Simulation summary

| Compound | Symmetry | System | Method | Result |
|---|---|---|---|---|
| half-Heusler titanium cobalt antimonide | - | -0.75% (001) biaxial strain | DFT (r2SCAN) | energy relative to the unstrained structure 2.227 meV atom⁻¹; avg. in-plane stress (+ = tension) -2.511 GPa |
| Na2GeMoN4 | I-4 | +1.6% uniaxial strain along [001] | DFT-PBEsol | energy relative to the unstrained structure 0.607 meV atom⁻¹; stress along the uniaxial loading direction (positive for tension) 0.872 GPa |
| wurtzite CdTe | P63mc | +1% uniaxial strain along [0001], other dimensions held | bond-order (force field) | energy relative to the unstrained structure 0.661 meV atom⁻¹; stress along the uniaxial loading direction (positive for tension) 0.623 GPa |
| ZnCdMg2O4 | Cm | +0.5% (001) biaxial strain | MACE-MPA-0+D3(BJ) (machine-learned potential) | energy relative to the unstrained structure 0.268 meV atom⁻¹; avg. in-plane stress (+ = tension) 0.657 GPa |